First-principles data

crystal & symmetry & case & functional & remark & result \\
\hline
monoclinic Y(SeO$_4$)F & C2/m & at 300 K & r2SCAN meta-GGA & - & phonon thermal conductivity 3.0 W m-1 K-1; lattice thermal conductivity κ$_l$ in the absence of isotopic disorder 3.0 W m-1 K-1; phonon thermal conductivity κ$_{ph}$ in grains of size 100 nm 2.5 W m-1 K-1; phonon thermal diffusivity D$_{ph}$ 1.4 mm²/s; heat-capacity-weighted anharmonic phonon linewidth as a percentage of frequency 2.7 \\
trigonal Na$_{14}$Cd$_2$O$_9$ & P-3 & cadmium self-interstitial ($\mathrm{Cd_{i}}$), in the growth that favours it most & r2SCAN with HSE06 band edges & further charges may be stable & E$_{form}$ (E$_F$ at midgap) -0.02 eV \\